| Formula | Symmetry | Theory | CBM effective mass [m_e] |
|---|---|---|---|
| InGaTe2 | P3m1 | DFT (r2SCAN) | 0.11 |